compound & case & theory & remark & number of contacts per unit area between film O and electrode Ir atoms [per nm²] & closest O(film)···Ir(electrode) contact [Å] & ⟨d⟩ of O(film)–Ir(electrode) contacts [Å] & number of contacts per unit area between film Pb and electrode O atoms [per nm²] & closest Pb(film)···O(electrode) contact [Å] & ⟨d⟩ of Pb(film)–O(electrode) contacts [Å] \\
\hline
shorted MIM structure of (001)-oriented P4mm PbTiO3 with (110)-oriented, oxygen-terminated IrO2 plates & 11 cation planes thick, ending in PbO, rutile IrO2 strained to fit the film, single domain, at the interface that the polarization points away from & r²SCAN+rVV10 & not checked against measurements; an electrode reconstructed; an interface reacted & 6.6 & 1.94 & 1.99 & 6.6 & 2.16 & 2.38 \\